* ruthenium metal (P6<sub>3</sub>/mmc), Ti_Ru-B_i pair, 96-site supercell, pair separation 3.57 Å, 2 common host neighbors, B coordinated by 6 Ru: PBEsol on rescaled r2SCAN geometries (remark: not checked against measurements) binding energy of the complex (positive if association is favoured) 0.087 eV
* Cu (Fm-3m), Ag-S pair (Ag on Cu's site and S on Cu's site), 108-site supercell, 2.79 Å apart, on lattice sites 2.53 Å apart, sharing no host neighbours: PBEsol on rescaled r2SCAN geometries (remark: the same calculation in r2SCAN missed its lab check on indium's pairs in Cu and Ag) binding energy of the complex (positive if association is favoured) 0.019 eV
* molybdenum (Im-3m), Ni_Mo-O_i pair, 108-site supercell, pair distance 2.76 Å, no shared host neighbors, O coordinated to 5 Mo: PBEsol on rescaled r2SCAN geometries (remark: not checked against measurements; the interaction reaches far, so further shells and periodic images may matter) binding energy of the complex (positive if association is favoured) 0.496 eV
* lone rhenium atom on a free-standing one-layer 1H-MoSe<sub>2</sub> membrane with one missing Se atom in the top face: RPBE on r2SCAN+rVV10 geometries (remark: the same calculation in r2SCAN+rVV10 missed its lab check) −ΔE<sub>ads</sub> at the most stable site, relative to the free atom 3.81 eV, lowest-energy-site energy with respect to an adatom on the pristine monolayer -3.24 eV
* Al (Fm-3m), Co-O pair (Co on Al's site and interstitial O), 108-site supercell: PBEsol on rescaled r2SCAN geometries (remark: not checked against measurements; too high if the lone guest has a lower state with a moment; may not be converged with the k-mesh) binding energy (most stable structure identified, positive for attraction and negative for repulsion) 0.027 eV
* nickel monosilicide (Pnma), Ga_Si–O_Ni pair with O off-center, MnP-type, 96-site supercell, pair separation 4.47 Å, lattice-site separation 3.75 Å, no common host neighbors, O coordinated by 3 Si: RPBE on rescaled r2SCAN geometries (remark: not checked against measurements; may include binding to the vacancy beside O) binding energy of the complex (positive if association is favoured) 0.023 eV
* CuAl2 (I4/mcm), Cl-O pair (Cl off-centre on a vacant Al site and interstitial O), θ phase structure, 96-site supercell, 2.80 Å apart, sharing 1 host neighbour, Cl beside 3 Al, O beside 3 Al: RPBE on rescaled r2SCAN geometries (remark: not checked against measurements; the lone Cl has another site of nearly the same energy; may include binding to the vacancy beside Cl; may not be converged with the k-mesh) binding energy of the complex (positive if association is favoured) 0.085 eV
* nickel monoaluminide (Pm-3m), Cu on one Ni site paired with O displaced from the center of a second, vacant Ni site, structure type: CsCl, supercell: 108 sites, pair distance: 3.30 Å, site-to-site distance: 4.05 Å, shared host neighbors: 2, O coordination: 4 Al + 1 Ni: RPBE on rescaled r2SCAN geometries (remark: not checked against measurements; may include binding to the vacancy beside O) binding energy of the complex (positive if association is favoured) -0.025 eV
* isolated In atom on suspended defect-free single-layer 2H-MoS<sub>2</sub>, strained 4% biaxially in tension: rev-vdW-DF2 on r2SCAN+rVV10 geometries (remark: the same calculation in r2SCAN+rVV10 missed its lab check) −ΔE<sub>ads</sub> at the most stable site, relative to the free atom 1.87 eV, saddle-point energy for permeation relative to the free atom 2.80 eV
* single Re atom on Se-deficient freestanding monolayer 1T-PtSe<sub>2</sub>, with a closest pair of Se atoms removed from the top and bottom surfaces: HSE06+rVV10 on r2SCAN+rVV10 geometries (remark: the same calculation in r2SCAN+rVV10 missed its lab check; a lower state that displaces an atom of the sheet isn't counted) −ΔE<sub>ads</sub> at the most stable site, relative to the free atom 5.38 eV
* one Pd adatom on 4% biaxially tensile-strained free-standing monolayer 1H-MoS<sub>2</sub> with two S vacancies, one on each face, as near as they can be: RPBE on r2SCAN+rVV10 geometries (remark: the same calculation in r2SCAN+rVV10 missed its lab check) −ΔE<sub>ads</sub> at the most stable site, relative to the free atom 3.36 eV, saddle-point energy for permeation relative to the free atom -1.63 eV, lowest-energy-site energy with respect to an adatom on the pristine monolayer -1.59 eV, energy relative to an adatom on the pristine sheet at the transition state for passing through 0.14 eV
* one Cr atom on free-standing pristine monolayer 1T-PtS2: HSE06+rVV10 on r2SCAN+rVV10 geometries (remark: the same calculation in r2SCAN+rVV10 missed its lab check; at its deepest site the atom has taken the place of one Pt, which it pushed off) −ΔE<sub>ads</sub> at the most stable site, relative to the free atom 2.08 eV
* system of one Cl atom and an unsupported 1H-WSe<sub>2</sub> monolayer with one vacant Se site in its upper face: r2SCAN+rVV10 (remark: barely checked against measurements) energy required to remove the atom from its most stable site to the free-atom state 2.99 eV, energy relative to ½ Cl<sub>2</sub>, at its deepest site -1.70 eV, change in adsorption energy from the pristine sheet to the deepest site, negative if more strongly bound -2.03 eV
* one P atom on free-standing monolayer h-BN with an O-substituted single B vacancy (its 3 rim atoms replaced by O): HSE06-D3(BJ) on r2SCAN+rVV10 geometries (remark: barely checked against measurements) energy required to remove the atom from its most stable site to the free-atom state 0.17 eV, change in adsorption energy from the pristine sheet to the deepest site, negative if more strongly bound 0.00 eV
* isolated H atom on suspended monolayer h-BN with one N monovacancy, relaxed defect with distinct sides, one designated upper: r2SCAN+rVV10 (remark: barely checked against measurements) energy required to remove the atom from its most stable site to the free-atom state 4.03 eV, energy relative to ½ H<sub>2</sub>, at its deepest site -1.70 eV, change in adsorption energy from the pristine sheet to the deepest site, negative if more strongly bound -3.96 eV